Simulation summary

Compound; Case; Theory; Remark; Result
amorphous Al2O3 film surface with an areal OH density of 7.2/nm²; "reaction O-H* + Hf(NMe2)4 → O-Hf(NMe2)3* + HNMe2 (Hf(NMe2)4 = tetrakis(dimethylamido)hafnium) at a full inhibitor layer of bis(dimethylamino)dimethylsilane (bound by SiMe2(NMe2)2 + H* → SiC4H12N* + C2H7N; 1.8 per nm²), lateral cell area: 1.11 nm²"; r2SCAN+rVV10; "not checked against measurements; one patch of a glass that a learned potential made; the slab has a lower form; the top may be a constrained point on the way into the layer"; "transition-state energy relative to the separated reactants -0.32 eV; activation barrier relative to the adsorbed state 0.33 eV"
bare TiN(100); "reaction Mo(PhEt)2 → Mo(PhEt)* + PhEt* (Mo(PhEt)2 = bis(ethylbenzene)molybdenum) at a full inhibitor layer of butylphosphonic acid (bound by BuPO3H2 → PC4H10O3* + ½ H2; 5.6 per nm²), less one molecule per cell,, 1.78 nm² cell"; r2SCAN+rVV10; "not checked against measurements; a structure isn't fully relaxed; a surface atom is drawn up, over an unknown barrier; its electronic state is in doubt; the top may be a constrained point on the way into the layer"; "transition-state energy relative to the separated reactants 7.76 eV; E_TS(inhibited) − E_TS(uninhibited), each at its best site 7.78 eV"
clean Ru(0001) surface; "reaction MoO2Cl2 → MoO2Cl* + Cl* at a full inhibitor layer of pyridine (bound by pyridine → pyridine*; 2.5 per nm²), lateral cell area: 1.57 nm²"; r2SCAN+rVV10; "not checked against measurements; a lower path may exist; the inhibitors move aside, over an unknown barrier; the top may be a constrained point on the way into the layer"; transition-state energy relative to the separated reactants -0.80 eV
amorphous SiO2 film surface with an areal OH density of 4.1/nm²; "reaction [CH3O3S]* + HfCp(NMe2)3 → NMe2* + [CH3O3S]Hf(C5H5)(NMe2)2 (HfCp(NMe2)3 = (cyclopentadienyl)tris(dimethylamido)hafnium) at a full inhibitor layer of methanesulfonic acid (bound by MeSO3H + OH* → CH3SO3* + H2O; 3.4 per nm²), lateral cell area: 1.45 nm²"; optB88-vdW//r2SCAN+rVV10; "not checked against measurements; an unconfirmed saddle; one patch of a glass that a learned potential made; the slab has a lower form"; "transition-state energy relative to the separated reactants 0.30 eV; activation barrier relative to the adsorbed state 1.29 eV"
amorphous Si3N4 surface with 4.3 NH2 nm⁻² and 4.3 NH nm⁻²; "reaction Mo(CO)6 → MoC6O6(NH2)* (in which the surface's Si-N bond parts, with what it took from the surface in brackets) at a full inhibitor layer of butyltrihydroxysilane (bound by Si(nBu)(OH)3 + NH2* → SiC4H11O3* + NH3; 3.4 per nm²), lateral cell area: 1.16 nm²"; r2SCAN+rVV10; "not checked against measurements; from a constrained structure, not a true saddle; its edge-sharing tetrahedra may be unusually reactive; one patch of a glass that a learned potential made; the slab has a lower form"; "transition-state energy relative to the separated reactants 3.75 eV; activation barrier relative to the adsorbed state 4.24 eV; E_TS(inhibited) − E_TS(uninhibited), each at its best site 2.76 eV"
bare Cu(111); "reaction Ru(tmm)(CO)3 → Ru(tmm)(CO)2* + CO* (Ru(tmm)(CO)3 = tricarbonyl(trimethylenemethane)ruthenium) at a full inhibitor layer of aniline (bound by aniline → C6H6N* + ½ H2; 5.4 per nm²), less one molecule per cell,, 1.48 nm² cell"; rev-vdW-DF2//r2SCAN+rVV10; "not checked against measurements; a surface atom is drawn up, over an unknown barrier; from a constrained structure, not a true saddle"; "transition-state energy relative to the separated reactants 2.77 eV; activation barrier relative to the adsorbed state 3.20 eV; E_TS(inhibited) − E_TS(uninhibited), each at its best site 2.84 eV"
bare W(110); "reaction HfCp(NMe2)3 → Hf(C5H5)(NMe2)2* + NMe2* (HfCp(NMe2)3 = (cyclopentadienyl)tris(dimethylamido)hafnium) at a full inhibitor layer of methanesulfonic acid (bound by MeSO3H → CH3SO3* + ½ H2; 6.1 per nm²), less one molecule per cell,, 1.48 nm² cell"; optB88-vdW//r2SCAN+rVV10; "not checked against measurements; a lower path may exist; from a constrained structure, not a true saddle; the inhibitors move aside, over an unknown barrier"; "transition-state energy relative to the separated reactants 5.16 eV; activation barrier relative to the adsorbed state 6.19 eV; E_TS(inhibited) − E_TS(uninhibited), each at its best site 7.39 eV"
clean Co(0001) surface; "reaction Ru(EtCp)2 → C14H17Ru* + H* (by C-H scission; Ru(EtCp)2 = bis(ethylcyclopentadienyl)ruthenium) at a full inhibitor layer of butanal (bound by butanal → C4H7O* + ½ H2; 6.1 per nm²), less one molecule per cell,, lateral cell area: 1.47 nm²"; rev-vdW-DF2//r2SCAN+rVV10; "not checked against measurements; the reference layer relaxed to a lower form"; "transition-state energy relative to the separated reactants 1.19 eV; activation barrier relative to the adsorbed state 1.60 eV; E_TS(inhibited) − E_TS(uninhibited), each at its best site 1.57 eV; reaction energy from the separated reactants to the adsorbed products 0.96 eV"
bare Mo(110); "reaction [C2H5O]* + HfCl4 → Cl* + [C2H5O]HfCl3 at a full inhibitor layer of ethanol (bound by EtOH → C2H5O* + ½ H2; 5.9 per nm²), less one molecule per cell,, 1.54 nm² cell"; optB88-vdW//r2SCAN+rVV10; "not checked against measurements; the reference layer relaxed to a lower form; the top may be a constrained point on the way into the layer"; transition-state energy relative to the separated reactants 0.32 eV
amorphous HfO2 film surface with an areal OH density of 6.7/nm²; "reaction O-H* + Ru(tmm)(CO)3 → O-Ru(CO)3(tmm·H)* (Ru(tmm)(CO)3 = tricarbonyl(trimethylenemethane)ruthenium) at a full inhibitor layer of acetic acid (bound by AcOH + OH* → C2H3O2* + H2O; 6.7 per nm²), less one molecule per cell,, lateral cell area: 1.19 nm²"; rev-vdW-DF2//r2SCAN+rVV10; "not checked against measurements; a surface atom is drawn up, over an unknown barrier; an unconfirmed saddle; one patch of a glass that a learned potential made"; "transition-state energy relative to the separated reactants 1.11 eV; activation barrier relative to the adsorbed state 1.59 eV; E_TS(inhibited) − E_TS(uninhibited), each at its best site 0.58 eV"
phosphosilicate glass (PSG) with P:Si = 1:8 (Si32P4O74 model); reaction P-O + HF → P-F + H-O of one molecule with one P-O bond, single 1.58 Å bond picked for low TS energy, attacked P 4-fold coordinated by O, leaving O 2-fold coordinated by P, bond angle at that O 132°; PBE0-D3(BJ) on r2SCAN+rVV10 geometries; "barely checked against measurements; the glass is a bond-switching model; other bonds change too; probably about 0.2 eV too low, to judge by coupled cluster on molecules; the highest of 3 saddles; the H passes by way of another atom; a higher saddle may lie on the way"; transition-state energy relative to the gas-phase molecule and pristine glass 0.54 eV
amorphous Ta2O5 film surface with an areal OH density of 4.7/nm²; "reaction Ru(tmm)(CO)3 → Ru(tmm)(CO)2* + CO (Ru(tmm)(CO)3 = tricarbonyl(trimethylenemethane)ruthenium) at a full inhibitor layer of trimethoxy(propyl)silane (bound by Si(nPr)(OMe)3 + H* → SiC5H13O2* + CH4O; 1.6 per nm²), lateral cell area: 1.27 nm²"; rev-vdW-DF2//r2SCAN+rVV10; "not checked against measurements; an unconfirmed saddle; one patch of a glass that a learned potential made; the slab has a lower form"; "transition-state energy relative to the separated reactants 1.10 eV; activation barrier relative to the adsorbed state 1.71 eV; E_TS(inhibited) − E_TS(uninhibited), each at its best site 0.21 eV"
hydroxylated ZrO2(-111) in the monoclinic phase, with 4.5 bridging OH/nm²; "reaction [C4H8O]H* + Ru(EtCp)2 → [C4H8O]Ru(EtCp)* + EtCpH (Ru(EtCp)2 = bis(ethylcyclopentadienyl)ruthenium) at a full inhibitor layer of butanal (bound by butanal + H* → C4H9O*; 3.0 per nm²), lateral cell area: 1.33 nm²"; ωB97M-V//r2SCAN+rVV10; "not checked against measurements; from a constrained structure, not a true saddle"; "transition-state energy relative to the separated reactants 1.51 eV; activation barrier relative to the adsorbed state 2.36 eV"